Task: estimate the DFT-PBEsol result for Sc6FeZn5 (space group Immm).
Answer: cell volume per atom 17 Å3/atom

Task: estimate the DFT-PBEsol result for Hf4Ir4Co2Ni2AlGa3 (space group Fmm2).
Answer: cell volume per atom 15 Å3/atom

Q: What does DFT-PBEsol give for Cu2STe (space group I-42d)?
A: The cell volume per atom is 20 Å3/atom.

Q: What does DFT-PBEsol give for Sc6RuGe2 (space group P-62m)?
A: The cell volume per atom is 20 Å3/atom.